compound  symmetry  case  functional  result
MgAl₂O₄  Cmcm  Na_Al, 8.33% Na  r2SCAN  net spin moment of the cell 2 μB; largest spin moment on one atom 0.523 μB
Hf3Zr6N  Cmc21  C substituting for N, 1 in 4  r2SCAN  lattice constant a 9.732 Å; lattice constant b 16.96 Å; lattice constant c 5.151 Å; mean distance from the doped site to its 6 nearest neighbours 2.261 Å; change in volume per atom 0.396 %